Calculated properties

## TiCrNiAl in F-43m, -1.2% uniaxial strain parallel to [001]
r2SCAN results
remark: without LO-TO splitting
top zone-centre optical mode: 325 cm^-1

## LiAu₂BiCl₆ in R-3
SevenNet-0+D3(BJ) (machine-learned potential) results
formation energy from the elements: -0.9 eV/atom